Task: estimate the PBE0-D3(BJ)/SMD//B3LYP-D4 with 12 explicit outer waters result for the aqueous half-reaction [SnF(OH)3(H2O)2] + 2 H⁺ + 2 e⁻ ⇌ [SnF(OH)(H2O)2] + 2 H2O (remark: the method's mean absolute error on like measurements is 0.19 V).
Answer: standard reduction potential vs SHE 0.23 V

Q: What does LC-ωPBE-D3(BJ)/SMD//B3LYP-D4 with no outer waters and a literature proton hydration energy give for the aqueous half-reaction [Sn(H2O)6]⁴⁺ + 2 e⁻ ⇌ [Sn(H2O)5]²⁺ + H2O (remark: the same calculation in ωB97M-V/SMD missed its lab check; the method's mean absolute error on like measurements is 0.44 V)?
A: The standard reduction potential vs SHE is 1.18 V.